DFT results

Compound, System, Theory, Remark, Result
amorphous In-Ga-Zn oxide (In:Ga:Zn = 5:1:3), "O atom (bonded to 3 In; 3.27 Å from the defect) at interstitial H (charge -1; as H on metal; nearest metals In at 2.0 Å, In at 2.1 Å, In at 2.3 Å, Zn at 2.8 Å and Ga at 3.4 Å)", r2SCAN meta-GGA, such values missed their lab check; a learned potential made the glass; usually not the lowest form at this charge, NQCC C_Q for ¹⁷O 4.88 MHz; asymmetry parameter η of the electric field gradient tensor 0.20
Cu₂O(100) with 5.6 bridging OH/nm² (model of native copper oxide), "reaction Mo(C6H6)2 → C12H11Mo* + H* (by C-H scission), supercell area of 1.43 nm²", r²SCAN+rVV10, this method missed its lab check on barriers; a lower path may exist, barrier height measured from the adsorbed state 1.64 eV
a-InGaZnO (In:Ga:Zn = 2:1:1), hydroxyl's H at interstitial H (charge -1; with two electrons trapped on metals), HSE06 on r²SCAN geometries, "such values missed their lab check, which had only other elements; a learned potential made the glass; most sites may ionize in a larger cell; some sites aren't minima in HSE06; most sites include a lasting rearrangement of the glass; most sites are probably less stable than at charge +1", "²H nuclear quadrupole coupling constant C_Q (mean absolute value, 27 sites) 0.235 MHz; lowest absolute value of C_Q(²H) across 27 sites 0.095 MHz; largest ²H NMR quadrupolar coupling magnitude C_Q in a set of 27 sites 0.301 MHz; 1σ spread in the magnitude of C_Q(²H) across 27 sites 0.053 MHz; mean magnitude of the ²H quadrupolar coupling constant C_Q over the 5 sites whose O is bonded to 2 In and 1 Zn 0.256 MHz; size of the quadrupole coupling C_Q of ²H (mean over the 6 sites where its O is bonded to 3 In) 0.233 MHz"
gaseous ZnEt2(NH3), name: amminediethylzinc, ωB97M-V without VV10//ωB97X-D3(BJ), -, dipole moment 3.44 D